Computed values

monoclinic HfO2 (space group P21/c), Ba on Hf's site next to Nb on Hf's site, charge -1, atom: Ba with 8 O at 2.36 to 3.36 Å, part of the defect / PBEsol ΔSCF on r²SCAN geometries (remark: such values missed their lab check, which had only other elements) / core-level Ba 3d binding-energy shift (relative to Ba on Hf's site at charge -2): 0.32 eV
HfZrO4 (space group Pc), F on O's site next to La on Zr's site, polar orthorhombic phase, Hf and Zr in alternate (001) planes, charge -1, spin 1/2, on the O site with 1 Hf and 2 Zr at a mean 2.11 Å, about C1 symmetry, nucleus: Hf with 7 O at 2.04 to 2.25 Å, 3.48 Å from the atom with the most spin / DFT-HSE06 (remark: hardly checked against measurements for such a metal; this charge is never the stable one; the isotropic part lacks core polarization) / isotropic ¹⁷⁷Hf hyperfine coupling a: 10.8 MHz / axial ¹⁷⁷Hf hyperfine coupling b (A∥ = a + 2b): -0.35 MHz
non-crystalline Ga-Zn oxide of metal composition Ga:Zn = 1:1, Zn atom (bonded to 4 O; 2.49 Å from the defect) at interstitial H (charge -1; as a hydroxyl; nearest metals Zn at 2.4 Å, Zn at 2.4 Å, Zn at 2.5 Å, Zn at 2.6 Å and Ga at 2.7 Å) / DFT-r2SCAN (remark: not checked against measurements; a learned potential made the glass; metals trap two of the electrons; includes a lasting rearrangement of the glass; without the cell's charged background, about 0.2 eV higher per unit of positive charge; with the core hole its sign may differ) / initial-state Zn 1s binding-energy shift (relative to its element's mean in the defect-free film): -0.79 eV / initial-state Zn 1s binding-energy shift (relative to the same atom without the defect): -0.29 eV
cubic Y2O3 (space group Ia-3), Si on Y's site next to Si on Y's site, charge +2, C1 symmetry, local vibrational mode: the 8th highest of 8 / DFT-r2SCAN / share of the mode's kinetic energy (on an O 1.69 Å from the defect's Si, the highest in share of 4 such): 0.33 / share of the mode's kinetic energy (on an O 1.69 Å from the defect's Si, the 2nd highest in share of 4 such): 0.30 / share of the mode's kinetic energy (on one of the defect's two Si): 0.15 / share of the mode's kinetic energy (on an O 1.69 Å from the defect's Si, the 3rd highest in share of 4 such): 0.07 / share of the mode's kinetic energy (on an O 1.66 Å from the defect's Si): 0.05 / share of the mode's kinetic energy (on an O 1.69 Å from the defect's Si, the 4th highest in share of 4 such): 0.03
SiO2 on Si(001) under 1.5% biaxial compression, O atom (bonded to 2 Si at 1.55 to 1.70 Å with an angle of 173°; 3.2 Å from the defect's centre; 5.7 Å into the amorphous SiO2 from the interface) at interstitial H (charge -1; 5.1 Å into the amorphous SiO2 from the interface) in a stack / PBEsol ΔSCF on HSE06 geometries (remark: atoms' shifts narrowly missed their lab check; one small model of the interface) / core-level O 1s binding-energy shift (relative to the mean line inside the amorphous SiO2 without the defect): -2.28 eV / initial-state part of the O 1s shift (relative to the mean line inside the amorphous SiO2 without the defect): -2.21 eV / final-state (screening) part of the O 1s shift (relative to the mean line inside the amorphous SiO2 without the defect): -0.07 eV
zinc-blende GaAs (space group F-43m), Si on Ga's site next to interstitial H, charge +1, spin 1/2, about C3v symmetry, nucleus: H with 1 Si at 1.54 Å and 1 As at 1.86 Å, part of the defect, 1.86 Å from the atom with the most spin / DD-PBE0 on HSE06 geometries (remark: this charge is never the stable one) / isotropic ¹H hyperfine coupling a: -25.5 MHz / axial ¹H hyperfine coupling b (A∥ = a + 2b): 19.9 MHz / net spin on the atom (in its Voronoi cell): 0.133 electrons
(101) surface of α-cristobalite SiO2 with a single-silanol density of 4.9 nm⁻², etch step (*NH)SiF3 + HF(g) + H2O(g) → *NH2 + H2O(g) + SiF4(g) (HF breaking the last Si-N back bond, with H2O as the proton's relay), simulation cell of 1.63 nm² / HSE06-D3(BJ)//r²SCAN+rVV10 (remark: r2SCAN+rVV10 missed its lab check on barriers; a lower path may exist; the reference surface relaxed to a lower form) / transition-state energy (relative to the separated reactants): -0.22 eV
interstitial Si atom in the vicinity of the SiO2/Si3N4 interface, 2.3 Å into the amorphous Si3N4 from interface 1, bonded to 2 N at charge +2, bonded to 1 N + 3 Si at charge -2, Fermi level at the VBM of amorphous Si3N4, against Si / DFT-HSE06 (remark: one site in one model; includes a wider rearrangement of the stack; not checked against measurements) / formation energy (charge -1): 5.59 eV